Simulation summary

At the r²SCAN+rVV10 level, the ligand transfer F* + SiCl3(CH3) → Cl* + SiFCl2(CH3), which hands Cl to a top In atom (originally bonded to 3 O and 3 F) on surface-fluorinated bixbyite In2O3(111) (F coverage: 3.4 atoms/nm²) (1.78 nm² cell) (remark: not checked against measurements) shows a reaction energy (from the separated reactants to the separated products) of -0.91 eV, a reaction energy (from the separated reactants to the adsorbed products, before desorption) of -1.56 eV and a desorption energy of the gaseous product of 0.65 eV.